Q: What does HISS give for O added to a Si dangling bond backed by two C and one N, near the interface between nitrided SiO<sub>2</sub> and the (11-20) face of 4H-SiC (distance 0.7 Å from interface 2 into 4H-SiC) (remark: one site in one model; a lower structure may be missing; the same calculation in HSE06 missed its lab check)?
A: The E<sub>t</sub> − E<sub>v</sub> (0/-1), 4H-SiC is 1.09 eV.